First-principles data

Task: estimate the MACE-MPA-0 (machine-learned potential) result for tetragonal MoSi2Ta2 [P4/mbm] (remark: without LO-TO splitting).
Answer: highest zone-center phonon 433 cm-1

Task: estimate the DFT (PBEsol) result for tetragonal Ca3LaMg4 [P4/mmm] (remark: without LO-TO splitting).
Answer: highest zone-center phonon 206 cm-1

Q: What does PET-OMAD-S (machine-learned potential) give for monoclinic Ag3Au2Mg2 [C2/m] (remark: without LO-TO splitting)?
A: The highest zone-center phonon is 257 cm-1.

Q: What does PET-OMat-S (machine-learned potential) give for monoclinic CoNiZr2 [P21/m] (remark: without LO-TO splitting)?
A: The highest zone-center phonon is 212 cm-1.

Q: What does MACE-MPA-0 (machine-learned potential) give for monoclinic Cu6PdPt5 [P2/m] (remark: without LO-TO splitting)?
A: The highest zone-center phonon is 209 cm-1.

Q: What does DFT (PBEsol) give for Hf2Zr7 [P-62m] (remark: without LO-TO splitting)?
A: The highest zone-center phonon is 162 cm-1.

Task: estimate the DFT (PBEsol) result for rhombohedral HInKSb [R3m] (remark: without LO-TO splitting).
Answer: highest zone-center phonon 1382 cm-1

Q: What does PET-OMat-S (machine-learned potential) give for tetragonal Mn3MoTi2 [P4/mmm] (remark: without LO-TO splitting)?
A: The highest zone-center phonon is 312 cm-1.